{"compound": "YF3 (yttrium fluoride)", "space_group": "Pnma, no. 62", "system": "(0 1 0) surface plane, 10.4 Å film", "method": "SevenNet-l3i5+D3(BJ) (machine-learned potential)", "surface energy [J/m²]": 0.7}